Calculated properties

| compound | symmetry | case | functional | result |
|---|---|---|---|---|
| tetragonal YAlSi | I4_1md, no. 109 | - | LDA | average DOS within approximately ±0.2 eV of the Fermi level 0.135 states/eV per atom |
| trigonal PbGe2Si5 | P3m1, no. 156 | - | vdW-DF-cx | average DOS within approximately ±0.2 eV of the Fermi level 0.227 states/eV per atom |
| tetragonal V4Fe | I4/m, no. 87 | 6 GPa | PBEsol | average DOS within approximately ±0.2 eV of the Fermi level 0.783 states/eV per atom |
| triclinic Ag2CuBiO4 | P1, no. 1 | - | PBEsol | average DOS within approximately ±0.2 eV of the Fermi level 0.662 states/eV per atom |
| tetragonal ZrRuPdGa | I-4m2, no. 119 | - | rSCAN | average DOS within approximately ±0.2 eV of the Fermi level 0.286 states/eV per atom; average electron speed at the Fermi level 6.588 10⁵ m/s |
| tetragonal ScZrTi2As2 | I4mm, no. 107 | - | r²SCAN | average DOS within approximately ±0.2 eV of the Fermi level 0.661 states/eV per atom |
| monoclinic TiNb2N3 | Cm, no. 8 | - | AM05 | average DOS within approximately ±0.2 eV of the Fermi level 0.532 states/eV per atom |
| cubic TiNb | Fd-3m, no. 227 | - | HSE06 | average DOS within approximately ±0.2 eV of the Fermi level 1.506 states/eV per atom; average electron speed at the Fermi level 3.688 10⁵ m/s |
| hexagonal SrCo3Ga2 | P6/mmm, no. 191 | - | PBEsol | average DOS within approximately ±0.2 eV of the Fermi level 1.199 states/eV per atom; spin polarisation in the vicinity of the Fermi level -55.76 %; Voigt–Reuss–Hill shear modulus 62.23 GPa; isotropic Young's modulus in the Voigt–Reuss–Hill (VRH) scheme 158.7 GPa; elastic constant C11 177.7 GPa; elastic constant C12 72.33 GPa |
| monoclinic AuAsTe4 | C2/m, no. 12 | uniaxially strained by -1.5% along [100] | PBEsol | average DOS within approximately ±0.2 eV of the Fermi level 0.465 states/eV per atom; strain energy 0.676 meV atom⁻¹; σ (uniaxial, tension positive) -0.608 GPa |
| hexagonal NbRuCu | P6_3/mmc, no. 194 | same cell size and shape as NbRuIr | HISS+SOC | average DOS within approximately ±0.2 eV of the Fermi level 0.453 states/eV per atom |
| tetragonal Ag4NiZn3 | P4/mmm, no. 123 | - | LDA | average DOS within approximately ±0.2 eV of the Fermi level 0.405 states/eV per atom |
| hexagonal CrNi5 | P-62m, no. 189 | - | PBEsol | average DOS within approximately ±0.2 eV of the Fermi level 1.495 states/eV per atom; spin polarisation in the vicinity of the Fermi level 0.18 %; Voigt–Reuss–Hill shear modulus 88.97 GPa; isotropic Young's modulus in the Voigt–Reuss–Hill (VRH) scheme 238.1 GPa; elastic constant C11 395.0 GPa; elastic constant C12 194.0 GPa |
| orthorhombic MoTa3 | Immm, no. 71 | 8 GPa | LDA | average DOS within approximately ±0.2 eV of the Fermi level 0.874 states/eV per atom; average electron speed at the Fermi level 5.197 10⁵ m/s |
| orthorhombic ZrV3CN3 | Amm2, no. 38 | - | PBEsol | average DOS within approximately ±0.2 eV of the Fermi level 0.471 states/eV per atom |
| trigonal La3Sb2Se | P-3m1, no. 164 | - | TM | average DOS within approximately ±0.2 eV of the Fermi level 0.357 states/eV per atom |
| tetragonal Ti2Au2Cu2InAl | P-4m2, no. 115 | - | BEEF-vdW | average DOS within approximately ±0.2 eV of the Fermi level 0.564 states/eV per atom |
| tetragonal LaHfAs | P4/nmm, no. 129 | - | HSEsol | average DOS within approximately ±0.2 eV of the Fermi level 0.543 states/eV per atom; Voigt–Reuss–Hill shear modulus 41.49 GPa; isotropic Young's modulus in the Voigt–Reuss–Hill (VRH) scheme 107.9 GPa; elastic constant C11 139.1 GPa; elastic constant C12 81.72 GPa; elastic constant C13 54.18 GPa |
| SrCaCd2 | Fm-3m | on the lattice of SrCaAg2 | PBEsol | average DOS within approximately ±0.2 eV of the Fermi level 0.647 states/eV per atom; average electron speed at the Fermi level 5.695 10⁵ m/s; ħω_p (directional average) 5.115 eV; directionally averaged resistivity–mean free path product 12.68 10⁻¹⁶ Ω m² |
| CrGa | Cmcm | - | r²SCAN+SOC | average DOS within approximately ±0.2 eV of the Fermi level 0.843 states/eV per atom; maximum atom-resolved spin moment 1.187 Bohr magnetons; maximum absolute local orbital moment 0.006 Bohr magnetons |
| monoclinic WTaGe2Si2 | Cm, no. 8 | - | HSE06 | average DOS within approximately ±0.2 eV of the Fermi level 0.204 states/eV per atom |
| infinite-layer CaCuO2 | - | uniaxially strained by -2% along [100] | HSE06 | average DOS within approximately ±0.2 eV of the Fermi level 0.139 states/eV per atom; strain energy 2.906 meV atom⁻¹; σ (uniaxial, tension positive) -4.158 GPa |
| hexagonal NbB2 | - | - | LDA | average DOS within approximately ±0.2 eV of the Fermi level 0.337 states/eV per atom; average electron speed at the Fermi level 8.366 10⁵ m/s |
| rhombohedral La2Rh | R-3m, no. 166 | - | optB88-vdW | average DOS within approximately ±0.2 eV of the Fermi level 1.089 states/eV per atom; average electron speed at the Fermi level 3.459 10⁵ m/s |